AlB2-type YB2 [P6/mmm] by DFT-PBE -> c13 80.09 GPa, c33 337.7 GPa, c44 161.6 GPa, Poisson's ratio (Voigt–Reuss–Hill average) 0.147, aggregate compressional wave velocity VP 8.545 km/s, aggregate shear-wave velocity VS 5.495 km/s